Calculated properties

| compound | symmetry | case | method | vacuum work function [eV] |
|---|---|---|---|---|
| Ca-Ir-In compound CaIrIn4 | Pmma, orthorhombic | (101) face | r2SCAN | 3.81 |
| Ti-Ta-Al compound TiTaAl2 | P4/mmm, tetragonal | (221) face | r2SCAN | 4.15 |